We ran HSE06 ΔSCF on r2SCAN+rVV10 geometries on a surface Al atom (bonded to 3 O, and to C of the adsorbate; 0.4 Å above the adsorbate-free surface's top heavy atom) beside intact adsorbed GaEt3 on bare α-Al2O3(0001) (coverage 0.73 per nm²) (remark: its lab check passed, but had no case like this; at best metastable, as a reacted form is lower) and found that its ΔBE(Al 2p3/2) vs. the substrate peak is -0.27 eV. We ran DD-PBE0 on HSE06 geometries on a nitrogen interstitial in monoclinic HfO$_2$ in P2$_1$/c (charge +2, spin 1/2, about C1 symmetry, nucleus: Hf with 7 O at 2.02 to 2.24 Å and 1 N at 2.59 Å, 2.59 Å from the atom with the most spin) and found that its spin density integrated over the atom's Voronoi cell is 0.001 electrons. When the reaction Ru(EtCp)(dmpd) → Ru(dmpd)* + EtCp* (Ru(EtCp)(dmpd) = (2,4-dimethylpentadienyl)(ethylcyclopentadienyl)ruthenium) at a full inhibitor layer of pyridine (bound by pyridine → C5H4N* + ½ H2; 4.5 per nm²) on bare TiN(100) (1.78 nm² cell) is calculated with optB88-vdW//r2SCAN+rVV10 (remark: not checked against measurements; from a constrained structure, not a true saddle), the transition-state level, with the zero of energy at the separated reactants is 7.05 eV, the energy barrier with respect to the adsorbed state is 7.85 eV and the shift of the transition-state energy by the inhibitor, inhibited less uninhibited surface, each at its best site is 6.86 eV. We ran r2SCAN on the perfect screw dislocation in BAs in F-43m (Burgers vector b = 1/2⟨110⟩, ξ = ⟨110⟩, lowest-energy core configuration among those tried, dipole supercell, d$_{core}$–core = 17 Å) (remark: not checked against measurements) and found that its minimum bond angle in the dislocation core is 85 deg, its maximum bond angle at the dislocation core is 130 deg, its minimum relative change in atomic Voronoi volume at the dislocation core, relative to bulk is -10.0 % and its maximum change in atomic Voronoi volume relative to bulk at the dislocation core is 14.1 %. When (CH$_3$)$_3$CNH$_2$(ads) → (CH$_3$)$_3$CNH(ads) + H(ads) on the W(110) surface is calculated with harmonic transition-state theory on RPBE//rev-vdW-DF2, the base-10 logarithm of the forward reaction rate constant in s⁻¹ at 200 °C is 4.0, the base-10 logarithm of the forward reaction rate constant in s⁻¹ at 300 °C is 5.6, the base-10 logarithm of the forward reaction rate constant in s⁻¹ at 400 °C is 6.6, the log10 of the reverse rate constant in s⁻¹ at 300 °C, per site at unit coverages is -0.5 and the log10 of the fraction of gas-phase collisions with the surface that lead to reaction at 300 °C is -8.3. We ran r2SCAN+rVV10 on the reaction Cl* → Cl(g) (desorption of a radical) at a surface Si atom on otherwise H-covered 4H-SiC(0001) (a neighbouring Si bears H, 0.98 nm² cell) (remark: not checked against measurements) and found that its desorption energy is 4.87 eV. We ran optB88-vdW//r2SCAN+rVV10 on the reaction O-H* + AlMe2(OiPr) → O-AlMe2* + iPrOH (AlMe2(OiPr) = isopropoxodimethylaluminium) at a full inhibitor layer of (dimethylamino)trimethylsilane (bound by SiMe3(NMe2) + H* → SiC3H9* + C2H7N; 2.8 per nm²) on amorphous SiO2 with 4.1 OH per nm² (1.45 nm² cell) (remark: not checked against measurements; one patch of a glass that a learned potential made; the slab has a lower form) and found that its transition-state level, with the zero of energy at the separated reactants is -0.01 eV, its energy barrier with respect to the adsorbed state is 0.81 eV, its final-state energy with products adsorbed, relative to reactants at infinite separation is -0.65 eV and its reaction energy from the separated reactants to the separated products is -0.37 eV. When a vacancy–hydrogen defect pair (V$_{\mathrm{Si}}$–H$_{\mathrm{i}}$) in 4H-SiC in P6$_3$mc (4H polytype, charge -1, spin 1, on the hexagonal site of Si, about C3v symmetry, nucleus: Si with 4 C at 1.88 to 1.89 Å, 4.65 Å from the atom with the most spin, mean of 3 alike) is calculated with HSE06, the spin density integrated over the atom's Voronoi cell is 0.003 electrons and the atomic p spin population ρ$_p$ (PAW sphere) is 0.001 electrons. We ran r2SCAN on three-coordinated Si bonded to one Ge, one O and one Si near the interface of HfO$_2$/SiO$_2$ on Si$_{0.75}$Ge$_{0.25}$(001) biaxially strained to Si (0.6 Å into the Si0.75Ge0.25 from interface 1, the upper (001) face of Si0.75Ge0.25 against SiO2, total charge 0, reaction: Si• + NH3 → Si-NH2 + H) (remark: one path at one site in one model; the bonds that change differ from those named; the released atom ends up bonded, not free; not checked against measurements) and found that its E$_{TS}$ relative to neutral DB + NH$_3$(g) is 0.30 eV. When the aqueous cleavage of the Si-P bond of SiH2(OH)-PH2 (a cluster model of phosphorus-doped silicon) by water (associative mechanism, in pure water, 3 extra water molecules treated explicitly) is calculated with ωB97M-V/C-PCM//B3LYP-D4 (remark: this method missed its lab check), the maximum Gibbs energy rise from the reactants or any minimum to a later transition state at 25 °C is 107.5 kJ/mol and the log₁₀(k$_{TST}$/s⁻¹) per bond (pure H₂O, 25 °C) is -6.0. We ran ωB97X-D3(BJ) on gaseous Cu(PF3)⁺ (singlet, cation of: (trifluorophosphine)copper) and found that its Cu partial atomic charge (Hirshfeld) is 0.67 e and its sum of Hirshfeld atomic charges over the PF₃ ligand is 0.34 e. We ran r2SCAN + Boltzmann transport with a constant mean free path on CaNi2As2 in I4/mmm (r2SCAN structure) (remark: not checked against measurements) and found that its three-axis-averaged transverse orbital Δρ/ρ(0) at Bℓ = 100 T nm (ℓ the mean free path) is 0.76 %, its three-axis-averaged transverse orbital Δρ/ρ(0) at Bℓ = 1000 T nm (ℓ the mean free path) is 22 %, its three-axis-averaged longitudinal orbital magnetoresistance at Bλ = 100 T·nm is 0.19 % and its three-axis-averaged longitudinal orbital magnetoresistance at Bλ = 1000 T·nm is 6.7 %. When Sn substituting for one Al atom in the top layer of Al/Rh-terminated RhAl(110) is calculated with rev-vdW-DF2 (remark: this method missed its lab check on pure metals), the E$_f$(Sn_Al) with μ_Sn from solid α-Sn and μ_Al from solid Al is -0.03 eV and the energy of the impurity at this site relative to the same kind of site 4.3 Å deep (negative means more stable here) is -2.15 eV. When an isolated pair of neutral Br and Zr atoms (lowest electronic state found, relative to the separate atoms) is calculated with scalar-relativistic CCSD(T) (remark: not checked against measurements), the interaction energy at a separation of 0.4 Å is 4128.6 eV, the interaction energy at a separation of 0.45 Å is 2992.9 eV, the interaction energy at a separation of 0.5 Å is 2203.2 eV, the interaction energy at a separation of 0.6 Å is 1171.9 eV, the interaction energy at a separation of 0.7 Å is 678.3 eV and the interaction energy at a separation of 0.8 Å is 422.3 eV. When a lanthanum-for-tungsten substitution in 2H-WSe$_2$ in P6$_3$/mmc is calculated with HSE06 (remark: a charge may not be stable; not checked against measurements), the minimum stable charge state is -3 e. When the mean line of the regular Ti atoms inside the electrode in a stack of o-Hf$_{0.5}$Zr$_{0.5}$O$_2$ layer with TiN(111) contacts on both sides and a surplus of 5.6 O atoms per nm² is calculated with PBEsol ΔSCF on r2SCAN geometries (remark: one small model of the interface; the oxide has a head-to-head domain wall), the Ti 2p3/2 XPS peak position in binding energy (E$_F$ = 0, calibrated to one measured peak) is 455.59 eV.